vdW-DF2 run on SiMe3(OH) adsorbed on bare W(110), coverage 0.88 per nm², intact finished: shortest O-W bond length between adsorbate and surface = 2.33 Å